## ReWS₂Se₂ [P3m1]
r2SCAN+D3(BJ) results
volume: 19.1 Å3/atom

## Zr₄TiC₄ (zirconium titanium carbide) [I4/m]
PET-OMat-S (machine-learned potential) results
lowest zone-centre optic mode frequency (negative when imaginary): 204.5 cm-1

## Ca-Li-In compound Ca₃Li₄In₂ [C2/m]
PBEsol results
density of electronic states g(E) within roughly 0.2 eV on either side of the Fermi level: 0.439 states/eV per atom

## KCl₂ (potassium chloride) [Fm3̄m]
OFR2 results
calculated electronic band gap: 0.00 eV

## Mg₆TiO₈ (magnesium titanium oxide) [Fm3̄m]
DD-RSH-CAM results
calculated electronic band gap: 7.97 eV

## BaSrAg2BiSb [Imm2]
SevenNet-0 (machine-learned potential) results
enthalpy of formation: -0.71 eV atom⁻¹

## Y₃As₂Bi [P3̄m1]
HSE06 results
density of electronic states g(E) within roughly 0.4 eV on either side of the Fermi level: 0.122 states/eV per atom

## scheelite-type SmAsO₄
PBEsol results
largest atomic spin magnetic moment: 4.960 μ_B

## Al2Ga2S5Se [C2], -1.5% biaxial strain in the (001) plane
SCAN+rVV10 results
calculated min. direct gap: 1.621 eV

## AuAgB₂S₄ [I4̄]
HSE06 results
calculated electronic band gap: 2.68 eV

## Au-Pt compound Au₂Pt₇ [P3̄1m]
r2SCAN+SOC results
density of electronic states g(E) within roughly 0.2 eV on either side of the Fermi level: 1.166 states/eV per atom

## paramontroseite VO₂ [Pnma], uniaxial strain ε = +2% along [001]
r²SCAN results
maximum first-shell O–neighbour separation r_max: 2.090 Å
mean transverse normal strain: -0.572 %